Computed values

Formula  System  Theory  Remark  Result
Ge–Si bond cleavage in GeH(OH)2-SiH3 (SiGe cluster model) by HF2⁻ and NH4⁺ in aqueous solution  3 extra explicit H2O, [preassociated etchant] = 1 M, associative alternative to the lowest-energy path found  r²SCAN-D4/SMD//B3LYP-D4  this method missed its lab check; rough, as a constrained structure stands in for a saddle; ωB97M-V's barriers for Ge and SiGe are far above those from measured etch rates  largest free energy barrier at 25 °C measured from the reactants or any preceding minimum 145.1 kJ mol⁻¹
cleavage of the Si-Si linkage in the Si:C cluster model Si(OH)3-SiH2CH3 by aqueous HF2⁻  explicit solvation by 3 further H2O, 1 mol dm⁻³ etchant, associative mechanism as an alternative to the lowest route found  PBE0-D3(BJ)/SMD//B3LYP-D4  this method missed its lab check  largest free energy barrier at 25 °C measured from the reactants or any preceding minimum 88.6 kJ mol⁻¹
aqueous etching reaction in which HF acts with H3PO4 to split the Si–N bond of Si(NH2)3-N(SiH3)2 (a model cluster for Si3N4)  3 further explicit H2O molecules, [etchant] 1 M, preassociated, second alternative path, associative pathway  ωB97M-V/SMD//B3LYP-D4  this method missed its lab check; rough, as a constrained structure stands in for a saddle; ωB97M-V's Si-N barriers are far below those from measured etch rates  largest free energy barrier at 25 °C measured from the reactants or any preceding minimum 119.7 kJ mol⁻¹
the aqueous cleavage of the Si-O bond of SiF3-OSi(OH)3 (a cluster model of SiO2) by OH⁻  1 further explicit water, etchant at 1 mol/L, associative path  ωB97M-V/C-PCM//B3LYP-D4  this method missed its lab check; with so few waters the barrier may be far off  largest free energy barrier at 25 °C measured from the reactants or any preceding minimum 88.9 kJ mol⁻¹; log10 of the per-bond transition state theory rate in s⁻¹ at 25 °C in 1 M etchant -2.8